DFT results

OFR2 predicts that FeNi3 [I4/mmm] (on the lattice of FePd3) has a calculated VBM–CBM gap of 0.00 eV.

r²SCAN predicts that ordered Sc0.375In0.375Al0.25N [P2/m, monoclinic] ([010] axis strained uniaxially by -1%) has an average volume per atom of 11.1 Å³ per atom.